DFT results

Compound  Symmetry  Case  Theory  Remark  Result
the Si-terminated fluorite NiSi2(111) / about 10 Å of melt-quenched TaN / Si-terminated fluorite NiSi2(111) junction  -  the lowest in energy of 3 small samples, listed from the bottom up, close-packed rows parallel, the two leads twinned  r²SCAN  a learned potential made the glass  average Bader charge of Ta atoms in the interlayer 1.77 e; average Bader charge of N atoms in the interlayer -1.69 e
Pt2Si2Y  P4/nmm  after r2SCAN structural relaxation  LAK + Boltzmann transport with a constant relaxation time  the same calculation in r2SCAN missed its lab check on Hall coefficients for a constant mean free path  weak-field ordinary Hall coefficient at 295 K with the magnetic field along the a axis 1.49 ×10⁻¹⁰ m³/C; low-field ordinary Hall coefficient R_H at 295 K for B ∥ c 0.140 ×10⁻¹⁰ m³/C; orientationally averaged weak-field ordinary Hall coefficient at 295 K 1.04 ×10⁻¹⁰ m³/C
gas-phase dissociative ionization e⁻ + MoCp2(OH)2 → MoCp(OH)2⁺ + Cp + 2 e⁻  -  -  B2GP-PLYP-D3(BJ)//ωB97X-D3(BJ)  not checked against measurements; a ground state's spin is unsure  thermochemical onset at 0 K 8.92 eV
amorphous mixed oxide of indium, gallium and zinc in the atomic proportions 4:2:3  -  In atom (bonded to 5 O at 2.01 to 2.33 Å), sample 1, generated by quenching, no defect introduced  HSE06 on r2SCAN geometries  such values missed their lab check, which had only other elements; a learned potential made the glass; the sign means little, as η is near 1  ¹¹⁵In quadrupole coupling C_Q (eQV_zz/h) -287 MHz
α-cristobalite SiO2(101) with 4.9 single Si-OH groups per nm²  -  reaction O-SiMe2(NMe2)* + H → O-SiMe2(NMeCH2)* + H2 (hydrogen abstraction by a radical; following O-H* + SiMe2(NMe2)2 → O-SiMe2(NMe2)* + HNMe2; the grafted Si is bonded to one O of the surface), 1.63 nm² surface cell  r2SCAN+rVV10  -  zero-point vibrational energy (ZPVE) correction to the barrier height, measured from the adsorbed state -0.08 eV; ΔZPE of the transition state relative to the separated reactants -0.07 eV; change in the pre-reaction adsorption energy on including ZPE 0.01 eV; difference in zero-point energy between the separated products and the separated reactants (products minus reactants) -0.11 eV
monoclinic (P21/c) Hf0.5Zr0.5O2 with Cd on 3.12% of the cation sites and compensating vacancies on 1.56% of the O sites  -  stress-free, one quasi-random Zr16Hf15CdO63 cell  HSE06  not checked against measurements  pseudocubic lattice parameter, shortest axis 5.147 Å; intermediate pseudocubic lattice parameter 5.190 Å; longest pseudocubic axis 5.321 Å
adsorbate-free Co (0001) facet  -  surface Co atom (bonded to 9 Co, and to B of the adsorbate; 0.1 Å above the adsorbate-free surface's top heavy atom; one of 2 alike) beside reacted B2H6 (split into B2H5 (on Co) and H (on Co)), coverage = 1.19/nm2  PBEsol ΔSCF on r2SCAN+rVV10 geometries  its lab check passed, but had no case like this; its calibration, in a metal, may not carry over; other products may be lower; about the mean of a spin-split line  binding energy of the Co 2p3/2 photoemission line (zero at the Fermi level, calibrated using one measured line) 778.17 eV
gaseous ScCp3⁺  -  doublet, cation of: tris(cyclopentadienyl)scandium  ωB97X-D3(BJ)  -  shortest center-to-ligand Sc-C distance 2.502 Å; maximum centre-to-ligand Sc–C distance 2.534 Å; Cp(centroid)–Sc–Cp(centroid) angle 120 °
gas-phase reaction Si(NMe2)3(OMe) → Si(NMe2)2(OMe) + NMe2  -  -  CCSD(T)//PBE0-D3(BJ)  not checked against measurements  DH_298 (bond dissociation enthalpy) 423.2 kJ/mol
clean Si(001)-(2×1) capped with a single atomic layer of Ge  -  neutral Sn atom on Si's site, 2.36 nm² surface cell  r2SCAN+rVV10  this method missed its lab check  segregation energy from the ninth to the second atomic layer, negative if favourable -0.37 eV; energy change on moving the atom from the ninth to the third layer, between dimer rows -0.27 eV; energy change on moving the atom from the ninth to the third layer, beneath a dimer row -0.18 eV; segregation energy from the ninth to the fourth atomic layer (between the dimer rows), negative if favourable -0.20 eV; segregation energy from layer 9 to layer 4 (beneath a dimer row), negative if favorable 0.05 eV; energy of the atom in the sixth layer relative to the ninth layer -0.02 eV
a-InGaZnO4  -  Ga atom (bonded to 4 O; 2.65 Å from the defect) at interstitial H (charge -1; as a hydroxyl; nearest metals Zn at 2.5 Å, Ga at 2.7 Å, Zn at 2.7 Å, In at 2.8 Å and Zn at 2.8 Å)  r²SCAN  not checked against measurements; a learned potential made the glass; metals trap two of the electrons, and in HSE06 such forms are almost never as stable as charge +1; includes a lasting rearrangement of the glass; without the cell's charged background, about 0.2 eV higher per unit of positive charge; with the core hole its sign may differ  initial-state Ga 1s binding energy relative to the average for gallium in the defect-free film 0.11 eV; initial-state Ga 1s core-level shift (CLS) from the same atom's binding energy in the pristine structure 0.13 eV
single W adatom on Mo(110) with 0.25 ML Ni substituted into the top layer  -  -  r2SCAN+rVV10  the added element's arrangement is assumed  shortest interatomic distance to Mo at the top of the lowest hopping barrier 2.28 Å; h_TS of the easiest hop (zero at the clean surface's outermost atom) 1.78 Å; net atomic charge from Bader analysis at the saddle of the easiest hop -0.14 e; abs(m_s) of the adatom from Hirshfeld partitioning, saddle point of the lowest-barrier hop 0.00 μ_B
AlMe2(OiPr) adsorbed on amorphous Si3N4 with 4.3 NH2 and 4.3 NH per nm²  -  coverage 0.86 per nm², intact  r2SCAN+rVV10  one small patch, and a learned potential made the glass; the surface is metastable, as it has a lower form  surface deformation energy 0.30 eV; adsorbate contribution to the deformation energy 0.66 eV; interaction energy of the deformed adsorbate and surface -2.93 eV; non-local van der Waals contribution to the adsorption energy -0.53 eV
SiTi  Pnma  bound N–vacancy pair, with the vacancy on the Si site,, nitrogen with 5 Ti in its first coordination shell  r²SCAN  rough, from a coarse k-mesh  trace of the relaxation volume tensor -3.4 Å^3
the gas-phase dissociative ionization e⁻ + InMe2(NiPr2) → InMe2⁺ + NiPr2 + 2 e⁻  -  -  B2GP-PLYP-D3(BJ)//ωB97X-D3(BJ)  not checked against measurements  thermochemical onset at 0 K 8.51 eV
Si(100)-(2×1) slab fully F-capped at the dimers, one F per dimer atom  -  etch step (*Ge)2SiF2 + HF(g) → (*Ge)SiF3 + *GeH (HF breaking the Si-Ge back bond; once the site has reacted with 1 F2; Ge in place of two of the site's Si neighbours), 1.18 nm² surface cell  transition-state theory on r2SCAN+rVV10  this method missed its lab check on barriers  log10 of the reaction rate per free site (s⁻¹) from the gas at 1 Torr and 25 °C -12.0; log10 of the reaction rate per free site (s⁻¹) from the gas at 1 Torr and 250 °C -5.7; log10 of the reaction rate per free site (s⁻¹) from the gas at 1 Torr and 600 °C -2.3; log10(k/s⁻¹) from the adsorbed state at 25 °C -7.9; log10(k/s⁻¹) from the adsorbed state at 250 °C 0.7; log10(k/s⁻¹) from the adsorbed state at 600 °C 5.2
Pd2Si  P-62m  off-stoichiometric, +0.2 at.% Si  r2SCAN + dilute-defect thermodynamics  this method missed its lab check on diffusion in compounds; a lower path may exist; may depend on the cell's size; the crystal distorts easily, so it may depend on the cell  in-plane (⟂ c) effective diffusion activation energy at 300 °C, divacancy mechanism, including formation and migration terms 3.34 eV
saddle-point configuration for an inward F hop at the (Al,Co)-terminated CoAl(110) surface  -  1.5 × 10¹⁴ F atoms/cm², between the preferred adsorption site and the preferred site up to 2.15 Å below the surface  rev-vdW-DF2  -  lower of the two F vibrational frequencies perpendicular to the path (host atoms fixed) 301 1/cm; F vibrational frequency (higher of two transverse modes, frozen lattice) 345 1/cm
diffusion of the Si self-interstitial along the coincidence interface of tetragonal MoSi2(110) with Ti-terminated TiN(111)  -  matched at 4:9 surface cells, rotated by 0.1°, TiN strained by 0.9% and 0.6%  RPBE  the same calculation in r2SCAN missed its lab check; an idealized interface  ΔE_seg (reference: same defect in bulk MoSi2, negative = segregation favored) -2.20 eV
scandium-doped wurtzite AlN (27.1% of cation sites)  -  relaxed lattice parameters and positions (zero stress), one Al35Sc13N48 SQS, no configurational averaging  r2SCAN+rVV10  -  average Bader charge of Al 2.50 e; average Bader charge of Sc 1.88 e; average Bader charge of N -2.33 e
transfer of CdI2 from the crystal to the gas phase  -  layered structure, space group P-3m1, 1 formula unit per primitive cell  rev-vdW-DF2  this method missed its lab check on differences between like compounds; probably too high, as the crystal has no thermal expansion or disorder  entropy change from crystal to vapour at 298 K and a pressure of 1 bar 165 J/(mol K)
Si(OH)3-OSi(OH)3 + HF2⁻ + NH4⁺ reaction (aqueous, Si-O cleavage, SiO2 cluster model)  -  3 additional explicit water molecules, 1 M preassociated etchant, associative pathway  LC-ωPBE-D3(BJ)/SMD//B3LYP-D4  this method missed its lab check; the change with temperature is unreliable  per-bond log10 TST rate (rate in s⁻¹) for 1 M preassociated etchant at T = 80 °C 4.6
ZrIr  Cmcm  r2SCAN structure, axes a < c < b  r2SCAN with spin–orbit coupling + Boltzmann transport with a constant relaxation time  the same calculation in r2SCAN missed its lab check on Hall coefficients for a constant mean free path; a component's sign depends on the scattering that is assumed; so anisotropic that a polycrystal's value can lie far from the mean  weak-field ordinary Hall coefficient at 295 K with the magnetic field along the a axis 14.5 ×10⁻¹⁰ m³/C; ordinary Hall effect (OHE) coefficient in a weak b-axis magnetic field at 295 K (negative for electrons) -0.640 ×10⁻¹⁰ m³/C; low-field ordinary Hall coefficient R_H at 295 K for B ∥ c 2.71 ×10⁻¹⁰ m³/C; orientationally averaged weak-field ordinary Hall coefficient at 295 K 5.54 ×10⁻¹⁰ m³/C
amorphous mixed oxide of indium, gallium and zinc in the atomic proportions 1:2:1  -  O atom (bonded to 1 In, 1 Ga and 1 Zn; 2.98 Å from the defect) at an O vacancy (charge +2; the missing O was bonded to 2 Ga and 1 Zn; nearest metals Zn at 2.2 Å, Ga at 2.3 Å, Ga at 2.6 Å, Zn at 3.3 Å and Zn at 3.5 Å)  HSE06 on r2SCAN geometries  such values missed their lab check; a learned potential made the glass  ¹⁷O C_Q -4.44 MHz